Simulation summary

NbPtCu [P-6m2, no. 187], neutral V_Cu defect, supercell size: 36 atoms by HSE06 → D(E) averaged from about 0.4 eV below to about 0.4 eV above E_F 0.499 states/eV per atom
In5Al3Sb8 [Pm, no. 6], neutral V_Sb defect (site 5 of 8), supercell size: 32 atoms by MS-PBEl → calculated highest occupied to lowest unoccupied eigenvalue gap 0.000 eV
HgZnO2 [I-42d, no. 122], Ag_Hg defect, 1 out of 8 by PBEsol → ΔE_sub 1.0 eV
VWCr2 [Fm-3m, no. 225], (110) slab, 4.2 Å thin film by r²SCAN → average nearest-neighbor distance ⟨d_NN⟩ 2.363 Å, z_max − z_min of the slab's atomic positions 2.015 Å, shortest nearest-neighbor distance 2.341 Å
BaNiGe, thin film exposing the (001) face, ≈8-Å-thick layer with the outermost Ge substituted by Sn, indices in the ordered crystal's lattice basis by LDA → work function φ 4.4 eV
Ti4CrCN4 [R3m, no. 160], neutral V_C defect, supercell size: 40 atoms by PBEsol → D(E) averaged from about 0.4 eV below to about 0.4 eV above E_F 0.423 states/eV per atom, electron spin polarization in an energy window around E_F 5.01 %, total spin magnetic moment of the cell 7.81 Bohr magnetons, largest on-site spin moment 1.983 Bohr magnetons
Ti2Mo5CrN8 [P3m1, no. 156], B_N defect (site 4 of 8), 12.5% B substitution by PBEsol → D(E) averaged from about 0.4 eV below to about 0.4 eV above E_F 0.461 states/eV per atom, total spin magnetic moment of the cell 0.000 Bohr magnetons, largest on-site spin moment 0.000 Bohr magnetons
Mg2HgS3 [Fdd2, no. 43], (010) slab, 18.2 Å thin film by HSE12 (remark: doubtful: it includes the strain energy of another functional's geometry) → surface energy per unit area 0.4 J m-2
PdAg2GaF6 [P-1, no. 2], (110) slab, 6.5 Å thin film by PBEsol → D(E) averaged from about 0.2 eV below to about 0.2 eV above E_F 0.421 states/eV per atom
AgAl7 [R-3m, no. 166], (11-20) slab, 5.7 Å thin film by HSE06 (remark: doubtful) → D(E) averaged from about 0.2 eV below to about 0.2 eV above E_F 0.363 states/eV per atom
Ti10Ga6N [P-31m] by optB88-vdW → D(E) averaged from about 0.4 eV below to about 0.4 eV above E_F 0.935 states/eV per atom
CaFeNiSi2 [I-4m2], Mo substituting for Fe, 1 in 5 by PET-OMat-S (machine-learned potential) → ΔE_sub 0.8 eV
HfZrSn2S8 [P2/m, no. 10], neutral Cu_i defect, supercell size: 24 atoms by LDA → calculated highest occupied to lowest unoccupied eigenvalue gap 0.000 eV
Sr2MgCd3Sb2Bi2 [Cm, no. 8] by PET-OMat-S (machine-learned potential) → Voigt–Reuss–Hill shear modulus 14.98 GPa, Young's modulus (Voigt–Reuss–Hill average) 39.11 GPa, highest zone-center phonon frequency of the computed cell 211.4 cm-1, excess enthalpy over a mechanical mixture of P3m1 SrMg2SbBi and P3m1 SrCd2SbBi -1.477 meV per atom, Poisson's ratio ν_H in the Hill approximation 0.305, longitudinal wave speed c_L in a polycrystal 2.946 km/s
Au8AgZn5 [I-4, no. 82], Mg_Zn defect (site 1 of 2), 1 out of 10 by LDA (remark: doubtful: it includes the strain energy of another functional's geometry) → ΔE_sub -0.5 eV
Ni3Ga2Al [P-3m1], (10-10) surface, 10.5 Å film by SevenNet-0 (machine-learned potential) → surface energy per unit area 1.1 J m-2
Y2ScTe2 [P4/mbm, no. 127], (101) slab, 12.4 Å thin film by HSE12s → calculated E_g 0.0 eV
Ir2Rh3 [P-1, no. 2], neutral V_Ir defect (next to 5 Ir and 7 Rh), rhodium-rich, 30 atoms/cell by PET-OMat-S (machine-learned potential) → E_f 1.7 eV
Fe6Co3Pt4Ni3 [Cmmm, no. 65] by r²SCAN → length of lattice vector a 7.308 Å, b-axis lattice constant 7.368 Å, c lattice constant 7.452 Å
MgCu4Bi [F-43m], Mn substituting for Cu, 1 in 16 by BLYP → electron spin polarization in an energy window around E_F -8.81 %, total spin magnetic moment of the cell 3.79 Bohr magnetons, largest on-site spin moment 3.699 Bohr magnetons
Ta3NbV2C6 [P4mm, no. 99], neutral Vac_C defect (next to 1 Nb and 5 Ta), 48-site supercell, all Δμ = 0 relative to the elemental phases by r2SCAN+SOC → E_f 0.6 eV
La5GaSe4 [I4/m, no. 87], (100) slab, 19.2 Å thin film by HSE06 (remark: doubtful: it includes the strain energy of another functional's geometry) → surface energy per unit area 0.8 J m-2
Ti2MoAl3 [Cmmm, no. 65], (100) slab, 4.1 Å thin film by PBEsol → work function φ 4.3 eV
SiTe2, neutral V_Si defect in a sheet, supercell size: 24 atoms by LDA → E_vac − E_CBM 3.9 eV
CaGa2As2O7 [R32], F substituting for O (2-fold site), 1 in 21 by r2SCANh → calculated maximum gap around the Fermi energy 3.874 eV, calculated highest occupied to lowest unoccupied eigenvalue gap 0.667 eV, total spin magnetic moment of the cell 1 Bohr magnetons, largest on-site spin moment 0.053 Bohr magnetons
WV2O6 [P42/mnm], Ta substituting for W, 1 in 4 by BLYP (remark: doubtful: it includes the strain energy of another functional's geometry) → ΔE_sub -2.6 eV
IrRh3 [I4/mmm, no. 139], (100) slab, 5.7 Å thin film by rev-vdW-DF2 → work function φ 5.4 eV
MoAl12 [Im-3, no. 204], neutral Al_i defect, supercell size: 52 atoms by SCAN+rVV10 (remark: doubtful) → D(E) averaged from about 0.4 eV below to about 0.4 eV above E_F 0.304 states/eV per atom
LaSnSe [P4/nmm], (100) surface, 12.5 Å film by HSE06 → D(E) averaged from about 0.2 eV below to about 0.2 eV above E_F 0.409 states/eV per atom
AuAg12Sn3 [Amm2], neutral Sn-on-Ag antisite (site 6 of 7), 32-atom cell, from the pure elements by PET-OMAD-S (machine-learned potential) → E_f 0.0 eV
CaAg3Ga2 [P6/mmm], Si substituting for Ga, 1 in 12 by r²SCAN → length of lattice vector a 5.651 Å, c lattice constant 4.291 Å, average distance from the dopant site to its 6 nearest neighbors 2.651 Å, relative change in volume per atom -0.188 %
BaCa3Se4 [P4/mmm, no. 123], (110) slab, 12.2 Å thin film by PBEsol → E_vac − E_CBM 2.5 eV